According to LAK on r2SCAN geometries, F-43m AlAs containing 3.4×10²⁰ cm⁻³ of Ge_Al defects (1.56% of Al sites) (non-SOC calculation, ordered array of neutral impurities, host at its undoped r2SCAN lattice constants) (remark: not checked against measurements; other states lie between the host-like edges) has a computed doped-supercell band gap (filled to empty bands, sampled k-points) of 0.095 eV. At the HSE06 on r2SCAN geometries level, the 3C polytype of SiC (F-43m) with beryllium substituting for 3.12% of the carbon at a dopant density of 1.5×10²¹ cm⁻³ (regular array of uncharged dopant atoms, r2SCAN-optimized cell of the undoped host, site point group -42m, spin-orbit effects omitted) (remark: not checked against measurements; another form is close in energy, and other methods may prefer it) shows a computed doped-supercell band gap (filled to empty bands, sampled k-points) of 0.550 eV.